First-principles data

Formula  Space group  Method  Result
GdI6Na3  C2, No. 5  r²SCAN+rVV10  density 4.35 g/cm³; energy above the convex hull of competing phases 8 meV/atom; crystal binding energy relative to isolated atoms 3.15 eV per atom
ordered K0.5Na0.5MgF3  Fm-3m, No. 225  r²SCAN+U  E_f -3.53 eV per atom